DFT results

PBEsol on r2SCAN+rVV10 geometries predicts that Ba-substituted perovskite SrTiO3 (1 Ba on Sr sites per 4 formula units) (Pm phase under (110) epitaxial strain of 0%, referred to pseudocubic axes a ≤ b) (remark: not checked against measurements; for one orientation of the dopants) has a mean Born effective charge of Ba along a of 2.76 e, a mean Born effective charge of Ba along b of 2.76 e, a mean Born effective charge of Ba along c of 2.74 e, a mean Born effective charge of Sr along a of 2.57 e, a mean Born effective charge of Sr along b of 2.57 e and a mean Born effective charge of Sr along c of 2.57 e.